initially clean bixbyite In2O3(111) with 6.8 O atoms per nm² each replaced by 2 F, reaction O(surface) + F2(g) → 2 F(surface) + 1/2 O2(g), surface area of 1.78 nm² per cell; RPBE//r²SCAN+rVV10 (remark: not checked against measurements; a rebuilt layer, which a real surface needn't reach); mean ΔE_rxn from zero up to this coverage: -4.06 eV
F in place of one Ir atom in the top plane of the Ir(111) surface, F relaxes off the site; RPBE on rescaled rev-vdW-DF2 geometries (remark: the same calculation in rev-vdW-DF2 missed its lab check on pure metals); energy to replace one iridium atom with fluorine, referred to gaseous HF less half a molecule of H2 and to solid iridium: 1.80 eV; E_seg (vs. equivalent site 4.4 Å deep, negative when this site is preferred): -3.03 eV
3C-SiC (F-43m), vacancy on C's site, charge +2, no free-carrier scattering, 1e20 defects/cm³; HSE06 (partly with r²SCAN force constants) + T-matrix and Boltzmann transport (remark: the same calculation in r2SCAN missed its lab check on dopants that give free carriers; the defect's scattering is probably a little low; may not be converged in the phonon mesh; from a small supercell, whose images affect the defect strongly; a lower structure may have been missed; this charge state may not be the stable one); kL (T = 200 K): 338 W/mK; kL (T = 400 K): 183 W/mK; kL (T = 600 K): 131 W/mK
aqueous cleavage of the Si-C bond of Si(OH)3-CH2OH (a cluster model of a low-k film, as made or after a plasma) by OH⁻, with 3 extra explicit water molecules and 1 M etchant, via an associative route; PBE0-D3(BJ)/SMD//B3LYP-D4 (remark: this method missed its lab check); Gibbs free energy barrier at 25 °C (largest rise from the reactants or any preceding minimum): 120.1 kJ mol⁻¹; lg(k/s⁻¹) per bond from Eyring theory at 25 °C and c(etchant) = 1 mol/L: -8.2